Computed values

V2PaScO8 (space group I-4) / r2SCAN shifted to the HSE06 gap / RI (long-wavelength limit) 2.42 / high-frequency dielectric constant ε∞ 5.84 / RI at 589 nm 2.71 / optical anisotropy Δn in the long-wavelength limit 0.037 / birefringence value (Δn) at λ = 589 nm 0.064 / photon energy hν at the 1 per micron onset of direct absorption 2.34 eV
DyCoO3 (space group Pnma) / r2SCAN+U shifted to the HSE06 gap / RI (long-wavelength limit) 2.35 / high-frequency dielectric constant ε∞ 5.51 / RI at 589 nm 2.48 / optical anisotropy Δn in the long-wavelength limit 0.047 / birefringence value (Δn) at λ = 589 nm 0.060 / constringence 12
MnKPO3F3 (space group P21/c) / r2SCAN+U shifted to the HSE06 gap / RI (long-wavelength limit) 1.60 / high-frequency dielectric constant ε∞ 2.55 / RI at 589 nm 1.62 / optical anisotropy Δn in the long-wavelength limit 0.077 / birefringence value (Δn) at λ = 589 nm 0.095 / constringence 27
AlAg2CaF8 (space group P2/m) / r2SCAN shifted to the HSE06 gap / RI (long-wavelength limit) 2.07 / high-frequency dielectric constant ε∞ 4.28 / RI at 589 nm 1.39 / optical anisotropy Δn in the long-wavelength limit 1.332 / birefringence value (Δn) at λ = 589 nm 0.824 / photon energy hν at the 1 per micron onset of direct absorption 1.01 eV
WSCl4 (space group P-1) / r2SCAN+U+rVV10 shifted to the HSE06 gap / RI (long-wavelength limit) 2.27 / high-frequency dielectric constant ε∞ 5.17 / RI at 589 nm 2.49 / optical anisotropy Δn in the long-wavelength limit 0.196 / birefringence value (Δn) at λ = 589 nm 0.277 / constringence 6.1
Co3As2O8 (space group I-4) / r2SCAN+U shifted to the HSE06 gap / RI (long-wavelength limit) 1.91 / high-frequency dielectric constant ε∞ 3.65 / RI at 589 nm 1.95 / optical anisotropy Δn in the long-wavelength limit 0.059 / birefringence value (Δn) at λ = 589 nm 0.063 / constringence 32
GaCa2NaCl6 (space group R3) / r2SCAN+rVV10 shifted to the HSE06 gap / RI (long-wavelength limit) 1.75 / high-frequency dielectric constant ε∞ 3.05 / RI at 589 nm 1.78 / optical anisotropy Δn in the long-wavelength limit 0.020 / birefringence value (Δn) at λ = 589 nm 0.021 / constringence 29
PSeS3 (space group P21/c) / r2SCAN+rVV10 shifted to the HSE06 gap / RI (long-wavelength limit) 2.43 / high-frequency dielectric constant ε∞ 5.90 / RI at 589 nm 2.62 / optical anisotropy Δn in the long-wavelength limit 0.341 / birefringence value (Δn) at λ = 589 nm 0.437 / photon energy hν at the 1 per micron onset of direct absorption 2.75 eV
Bi3Mg4Na (space group R-3m) / r2SCAN+rVV10 shifted to the HSE06 gap / RI (long-wavelength limit) 3.44 / high-frequency dielectric constant ε∞ 11.9 / RI at 589 nm 4.14 / optical anisotropy Δn in the long-wavelength limit 0.135 / birefringence value (Δn) at λ = 589 nm 0.192 / photon energy hν at the 1 per micron onset of direct absorption 1.20 eV
C9H12BIO5 (space group P-1) / r2SCAN+rVV10 shifted to the HSE06 gap / RI (long-wavelength limit) 1.75 / high-frequency dielectric constant ε∞ 3.06 / RI at 589 nm 1.79 / optical anisotropy Δn in the long-wavelength limit 0.313 / birefringence value (Δn) at λ = 589 nm 0.356 / constringence 25
NpYb6O12 (space group R-3) / r2SCAN shifted to the HSE06 gap / RI (long-wavelength limit) 2.02 / high-frequency dielectric constant ε∞ 4.08 / RI at 589 nm 2.07 / optical anisotropy Δn in the long-wavelength limit 0.050 / birefringence value (Δn) at λ = 589 nm 0.052 / constringence 27
Mo2RuSe4 (space group P-1) / r2SCAN shifted to the HSE06 gap / RI (long-wavelength limit) 3.95 / high-frequency dielectric constant ε∞ 15.6 / RI at 589 nm 4.24 / optical anisotropy Δn in the long-wavelength limit 0.306 / birefringence value (Δn) at λ = 589 nm 0.860 / photon energy hν at the 1 per micron onset of direct absorption 0.93 eV
C7H5ClN2O2 (space group P-1) / r2SCAN+rVV10 shifted to the HSE06 gap / RI (long-wavelength limit) 1.82 / high-frequency dielectric constant ε∞ 3.32 / RI at 589 nm 1.91 / optical anisotropy Δn in the long-wavelength limit 0.570 / birefringence value (Δn) at λ = 589 nm 0.699 / constringence 11
ThK4Se4 (space group C2/m) / r2SCAN+rVV10 shifted to the HSE06 gap / RI (long-wavelength limit) 2.00 / high-frequency dielectric constant ε∞ 4.01 / RI at 589 nm 2.12 / optical anisotropy Δn in the long-wavelength limit 0.095 / birefringence value (Δn) at λ = 589 nm 0.123 / photon energy hν at the 1 per micron onset of direct absorption 2.87 eV
CsTlSiSeS2 (space group C2/m) / r2SCAN+rVV10 shifted to the HSE06 gap / RI (long-wavelength limit) 2.24 / high-frequency dielectric constant ε∞ 5.01 / RI at 589 nm 2.37 / optical anisotropy Δn in the long-wavelength limit 0.113 / birefringence value (Δn) at λ = 589 nm 0.143 / constringence 12
FeSbO2Cl (space group P1) / r2SCAN+U+rVV10 shifted to the HSE06 gap / RI (long-wavelength limit) 2.14 / high-frequency dielectric constant ε∞ 4.57 / RI at 589 nm 2.21 / optical anisotropy Δn in the long-wavelength limit 0.094 / birefringence value (Δn) at λ = 589 nm 0.105 / constringence 21
GaBe2CuS4 (space group I-42m) / r2SCAN shifted to the HSE06 gap / RI (long-wavelength limit) 2.39 / high-frequency dielectric constant ε∞ 5.70 / RI at 589 nm 2.49 / optical anisotropy Δn in the long-wavelength limit 0.021 / birefringence value (Δn) at λ = 589 nm 0.023 / constringence 19
V4OF11 (space group P1) / r2SCAN+U shifted to the HSE06 gap / RI (long-wavelength limit) 1.73 / high-frequency dielectric constant ε∞ 2.99 / RI at 589 nm 1.81 / optical anisotropy Δn in the long-wavelength limit 0.270 / birefringence value (Δn) at λ = 589 nm 0.352 / constringence 9.0
Ti2LaSrO6 (space group Pc) / r2SCAN+U shifted to the HSE06 gap / RI (long-wavelength limit) 2.72 / high-frequency dielectric constant ε∞ 7.41 / RI at 589 nm 1.17 / optical anisotropy Δn in the long-wavelength limit 0.291 / birefringence value (Δn) at λ = 589 nm 0.922 / photon energy hν at the 1 per micron onset of direct absorption 1.25 eV
UBeCsS4 (space group P21/m) / r2SCAN+rVV10 shifted to the HSE06 gap / RI (long-wavelength limit) 2.81 / high-frequency dielectric constant ε∞ 7.91 / RI at 589 nm 2.92 / optical anisotropy Δn in the long-wavelength limit 0.626 / birefringence value (Δn) at λ = 589 nm 0.469 / photon energy hν at the 1 per micron onset of direct absorption 1.05 eV
C8H6O5Zn (space group C2/c) / r2SCAN+rVV10 shifted to the HSE06 gap / RI (long-wavelength limit) 1.78 / high-frequency dielectric constant ε∞ 3.17 / RI at 589 nm 1.84 / optical anisotropy Δn in the long-wavelength limit 0.348 / birefringence value (Δn) at λ = 589 nm 0.410 / constringence 18
Ag3(AsF6)Cl2 (space group C2/m) / r2SCAN shifted to the HSE06 gap / RI (long-wavelength limit) 1.70 / high-frequency dielectric constant ε∞ 2.90 / RI at 589 nm 1.73 / optical anisotropy Δn in the long-wavelength limit 0.077 / birefringence value (Δn) at λ = 589 nm 0.083 / constringence 36
C3H5AgOS2 (space group P21/c) / r2SCAN+rVV10 shifted to the HSE06 gap / RI (long-wavelength limit) 2.06 / high-frequency dielectric constant ε∞ 4.24 / RI at 589 nm 2.19 / optical anisotropy Δn in the long-wavelength limit 0.389 / birefringence value (Δn) at λ = 589 nm 0.544 / constringence 8.1
C18H36La2O18S6 (space group P-1) / r2SCAN+rVV10 shifted to the HSE06 gap / RI (long-wavelength limit) 1.70 / high-frequency dielectric constant ε∞ 2.90 / RI at 589 nm 1.72 / optical anisotropy Δn in the long-wavelength limit 0.122 / birefringence value (Δn) at λ = 589 nm 0.129 / constringence 47